Formula  Space group  Case  Functional  Calculated Eg [eV]
MoReS₃Se  Pm  (001) in-plane biaxial strain of +2%  DFT-r2SCAN  0.0